In8Te2Se5S (Pm), sheet, 1 layer; MACE-MPA-0+D3(BJ) (machine-learned potential); cleavage energy Ecl: 0.29 J m-2
MoSSe (P-3m1), sheet, 2 layers; MACE-MPA-0+D3(BJ) (machine-learned potential); cleavage energy Ecl: 0.51 J m-2